DFT results

With RS-DDH+SOC, we obtain for Hf3Pt2SSe9 (space group P3m1) (-0.5% uniaxial strain along [1-100]) a calculated band gap of 0.55 eV.
With HSE06, we obtain for Ga3P2N (space group P3m1) a calculated band gap of 0.00 eV.
Calculations on Cr3Si (space group Pm-3n) (-3.6% biaxial strain in the (001) plane, other dimensions held) with HSE06 yield a calculated band gap of 0.00 eV. As measured, unstrained Cr3Si (A15, Pm-3n) has a band gap of 0 eV (metallic, no gap).
Calculations on orthorhombic ZnHgBeS3 (space group Imm2) (biaxial ε∥ = +0.75%, (100) plane) with WC yield a calculated band gap of 1.13 eV.
Calculations on AuPS2 (space group Cm) with r2SCAN yield a calculated band gap of 0.62 eV.
Calculations on Sb2O5 (space group Fdd2) (-2% biaxial strain in the (001) plane) with MGGAC yield a calculated band gap of 2.19 eV. Experiment gives Sb2O5 (phase not stated) a band gap of 3.0 eV (anodic passive film on the metal).
With MS2, we obtain for monoclinic Rh2CoY2Ge (space group C2/m) a calculated band gap of 0.00 eV.
With DSH, we obtain for rhombohedral AcCsSeTe (space group R3m) (-2.4% [0001] uniaxial strain) a calculated band gap of 3.39 eV.
Calculations on rhombohedral HgHfTe2 (space group R-3m) with vdW-DF3-opt1 yield a calculated band gap of 0.00 eV.
Calculations on rhombohedral V2Se3 (space group R-3c) with r2SCAN (remark: not the ground state; doubtful) yield a calculated band gap of 0.00 eV.
With HSE06, we obtain for hexagonal Ni6NbSi (space group P-6m2) (in the NbNi6Ga lattice) a calculated band gap of 0.00 eV.
Calculations on Y2ZnGa (space group P4/mmm) with HISS yield a calculated band gap of 0.00 eV.